Simulation summary

r2SCAN+rVV10//rev-vdW-DF2 run on reaction Si2H6* → SiH3SiH2* + H* on Si-terminated PtSi(011) (axes b < a < c) precovered with 3.8 CH2CHCH2 per nm², surface cell area 1.58 nm² (remark: the same calculation in rev-vdW-DF2 missed its lab check on clean surfaces' barriers; the saddle has no imaginary mode on a rigid slab; the barrier may be too low, as DFT didn't follow the whole path; it binds differently on the clean surface) finished: TS energy shift, covered minus clean surface, gas-referenced = 0.36 eV
r2SCAN + defect scattering theory run on NiSi₂ (space group Fm3̄m), C at a vacancy of Ni near Ni on Si's site (remark: not checked against measurements; the real crystal may never be dilute in its defects; may depend on the cell's size) finished: residual resistivity increase per at.% of defects, dilute limit = 44.0 μΩ cm per at.%
r²SCAN run on an extra Br atom in amorphous TiSi, in one cell, at the highest saddle of the easiest endless path, with nearby atoms Ti 2.42, Ti 2.52, Ti 2.55, Si 2.56, Ti 2.56, Si 2.77, Ti 2.77 Å away (remark: a learned potential made the glass) finished: Bader charge on Br = -0.95 e, estimated partial volume per Br atom = 26.7 Å³, maximum host-atom displacement (Si atom) = 1.20 angstrom
GGA-PBEsol run on pristine Ir(111) slab, band of the antisymmetric N-C stretch of CH3 bonded to N (mixed with the rock of CH3 bonded to N; the lower in wavenumber of 2 such; one mode per cell) at the reacting site after the step SiMe3* → SiMe2* + Me* (earlier: SiMe3(NMe2) dissociates at its bond to NMe2), cell area 1.0 nm² (remark: such values missed their lab check in r2SCAN+rVV10; the product may have lower forms) finished: ν̃_harm = 987 cm^-1
HSE06//r2SCAN+rVV10 run on NH₂-functionalized reconstructed α-cristobalite SiO₂(101) after adsorbing 4.9 HCl per square nanometre, 1.63 nm² surface cell (remark: the surface is metastable, as it has a lower form) finished: valence band maximum of the slab's upper half relative to vacuum = -7.73 eV, conduction band minimum of the slab's upper half relative to vacuum = -1.89 eV
GGA-PBEsol run on Rh_3/h-La₂O₃(0001) (bare), most stable cluster geometry obtained, surface reaction not included (remark: the same calculation in r2SCAN+rVV10 missed its lab check) finished: Eb/n relative to isolated adatoms (positive = attractive) = 0.85 eV, detachment energy of one atom to an isolated adatom = 1.58 eV, energy per atom relative to the bulk metal = 2.72 eV, Eb = (E_slab + n E_atom − E_cluster/slab)/n = 3.95 eV
HSE run on alpha-quartz GeO2 (space group P3121), P on Ge's site next to Y on Ge's site, charge +1, spin 1/2, about C1 symmetry, nucleus: Ge with 4 O at 1.73 to 1.81 Å, 1.81 Å from the atom with the most spin (remark: a lower, rearranged state exists; the isotropic part lacks core polarization) finished: isotropic hyperfine coupling A_iso of the ⁷³Ge nucleus = 20.0 MHz, ⁷³Ge anisotropic hf coupling A_aniso (A∥ = A_iso + 2A_aniso) = 0.45 MHz
r2SCAN+rVV10 run on polar orthorhombic (Pca21) Hf₀.₅Zr₀.₅O₂ with Ba on 6.25% of the cation sites and Ta on 12.5% of the cation sites, unstressed, a single quasi-random Hf₁₃Zr₁₃Ta₄Ba₂O₆₄ supercell, uniform P reversal in which polar and spacer layers trade places (remark: not checked against measurements) finished: energy of the polarization-reversed state with respect to the starting state, for a fixed dopant arrangement = -5.1 meV per formula unit, half of the polarisation reversal 2P_s along the c-axis = 48.8 μC cm⁻²